## InGaAlN$_{3}$ (space group P3m1), (0001) biaxial strain, ε = -1.5%
DFT (LDA) results
hole effective mass m$_{h}$* harmonically averaged over directions: 0.395 m_e

## Al$_{5}$BN$_{6}$ (space group R3), (0001) biaxial strain, ε = +0.5%
DFT (PBEsol) results
hole effective mass m$_{h}$* harmonically averaged over directions: 0.677 m_e
strain energy per atom: 0.681 meV/atom
mean biaxial stress (tension positive): 2.395 GPa

## ScGe$_{2}$SbSe$_{5}$ (space group P3m1)
DFT (PBE) results
hole effective mass m$_{h}$* harmonically averaged over directions: 0.754 m_e

## LiBiTi$_{2}$O$_{6}$ (space group R3), (0001) biaxial strain, ε = +1%
r2SCAN+SOC results
hole effective mass m$_{h}$* harmonically averaged over directions: 2.481 m_e
strain energy per atom: 1.916 meV/atom
mean biaxial stress (tension positive): 2.639 GPa

## natrite (Na$_{2}$CO$_{3}$), (001) biaxial strain, ε = +1.5%
DFT (PBE) results
remark: doubtful
hole effective mass m$_{h}$* harmonically averaged over directions: 3.399 m_e

## CdZnSSe (space group Pmm2), at p = 0.5 GPa
DFT (PBE) results
hole effective mass m$_{h}$* harmonically averaged over directions: 0.263 m_e

## PbAl2Te4 (space group I422)
DFT (PBE) results
remark: doubtful
hole effective mass m$_{h}$* harmonically averaged over directions: 0.455 m_e

## Cd$_{3}$MgSe$_{3}$Te (space group P3m1)
DFT (PBEsol) results
hole effective mass m$_{h}$* harmonically averaged over directions: 0.298 m_e
isotropic shear modulus μ (Hill approximation): 13.73 GPa
isotropic Young's modulus in the Voigt–Reuss–Hill (VRH) scheme: 37.57 GPa
single-crystal elastic constant C11: 66.76 GPa
single-crystal elastic constant C12: 39.98 GPa

## zinc-blende InP (space group F$\bar{4}$3m)
DFT (LDA) results
hole effective mass m$_{h}$* harmonically averaged over directions: 0.086 m_e
experiment: hole mass = 0.64 m_e (weighted average)

## Sc$_{2}$GeHfO$_{6}$ (space group R$\bar{3}$), at p = 3 GPa
DFT (PBEsol) results
hole effective mass m$_{h}$* harmonically averaged over directions: 1.200 m_e

## Y$_{2}$AlBN$_{4}$ (space group Cm), at p = 2.5 GPa
DFT (PBE) results
hole effective mass m$_{h}$* harmonically averaged over directions: 1.858 m_e

## K2Zn3P2Br2 (space group Ima2)
DFT (PBE) results
hole effective mass m$_{h}$* harmonically averaged over directions: 1.167 m_e